hybrid DFT (HSE06) predicts that Fe(Co) in Mg2RuCoSb2 (No. 15) (1 in every 4 substituted) (remark: doubtful: it includes the strain energy of another functional's geometry) has a substitution energy E_sub of -1.01 eV.